Calculated properties

crystal; symmetry; case; method; remark; result
Ti(NH3)Cp2 adsorbed on N/Ti-terminated TiN(100); -; -; r²SCAN+rVV10//rev-vdW-DF2; the same calculation in rev-vdW-DF2 missed its lab check; reaction energy to form it from solid titanium and gaseous CH4, NH3 and H2 9.90 eV
CH2OH adsorbed on Ru(0001) already carrying 3.9 O adatoms per square nanometre; -; slab cell with a surface area of 1.02 nm²; rev-vdW-DF2; -; "smallest bond length between C of the adsorbate and Ru of the surface 2.15 angstrom; smallest bond length between O of the adsorbate and Ru of the surface 2.25 angstrom; d_max(C-H) within the adsorbate 1.11 angstrom; internal C-O bond length of the adsorbate 1.46 angstrom; internal O-H bond length of the adsorbate 0.98 angstrom"
gas-phase dissociation B(allyl)Cl2 → BCl2 + allyl; -; -; r²SCAN-D4//ωB97X-D3(BJ); not checked against measurements; BDE(0 K) 3.37 eV
the gas-phase dissociative ionization e⁻ + MoSF → MoS⁺ + F + 2 e⁻; -; -; r²SCAN-D4//ωB97X-D3(BJ); not checked against measurements; minimum energy thermochemically required for the reaction at 0 K 13.13 eV
IrAl; Pm-3m, No. 221; unsupported nanowire of diameter 1.53 nm with its axis along [110], made, 58 atoms/cell, cell formula Al29Ir29; r2SCAN; "magnetic here, unlike the bulk, perhaps spuriously; functionals differ widely on its moments; its moments gain little, and may vanish with more k-points"; N(E_F) 0.474 states/(eV atom)
amorphous phase of In-Ga-Zn-O with 1:1:2 cation stoichiometry; -; "Zn atom (neighbours O at 2.05, 2.06, 2.07, 2.10 and 2.31 Å; nearest metal Zn at 2.82 Å), quenched, defect-free, sample ID 5"; LAK ΔSCF on r²SCAN geometries; "not checked against measurements; a learned potential made the glass"; Zn 2p XPS binding energy shift vs. the mean over Zn atoms in the defect-free film 0.44 eV
amorphous SiO2 with 4.1 OH/nm²; -; "Mo(CO)6 adsorbed on a full inhibitor layer of (dimethylamino)trimethylsilane (bound by SiMe3(NMe2) + H* → SiC3H9* + C2H7N; 2.8 per nm²), in-plane cell area 1.45 nm²"; ωB97M-V//r²SCAN+rVV10; "not checked against measurements; one patch of a glass that a learned potential made; the slab has a lower form"; adsorption energy for molecular (undissociated) adsorption, negative if favourable -0.60 eV
ZnMe2 adsorbed on Si(100)-(2×1), with one H on each dimer atom; -; coverage 0.85 per nm², reacted: split into ZnCH3 (on Si) and CH3 (on Si), 1 Zn-C bond opened; HSE06-D3//r²SCAN+rVV10; "not checked against measurements; other products may be lower"; reactive adsorption energy relative to the gas-phase molecule (negative = exothermic) -0.70 eV
gas-phase oxidative addition Rh(C2H4)2(acac) + H2O → RhH(C2H4)2(acac)(OH); -; acac: acetylacetonate; ωB97X-D3(BJ); -; Hirshfeld atomic charge q(Rh) in the product 0.45 e
hydrogenated amorphous silicon carbonitride (SiCN:H) with 21% H (modelled as Si46N32C26H28); -; one NH3 molecule, at one cell's lowest site, centred 2.33 Å from the nearest atom of the undisturbed glass, closest contact N to H 2.18 Å, at rest; r²SCAN+rVV10; "the glass is a bond-switching model; for the intact gas, which may also react with the glass"; "guest harm. vib. freq. (7th highest, glass fixed) 290 1/cm; guest harm. vib. freq. (8th highest, glass fixed) 260 1/cm; guest harm. vib. freq. (9th highest, glass fixed) 160 1/cm; guest harm. vib. freq. (10th highest, glass fixed) 110 1/cm"
gas-phase dissociative electron attachment e⁻ + TiCpH → TiH⁻ + Cp; -; -; CCSD(T)//ωB97X-D3(BJ); not checked against measurements; minimum energy thermochemically required for the reaction at 0 K 3.86 eV
gas-phase ion-pair formation e⁻ + Ta(NtBu)H → Ta(NtBu)⁺ + H⁻ + e⁻; -; -; B2GP-PLYP-D3(BJ)//ωB97X-D3(BJ); "not checked against measurements; a ground state's spin is unsure; lacks the spin-orbit correction"; minimum energy thermochemically required for the reaction at 0 K 8.71 eV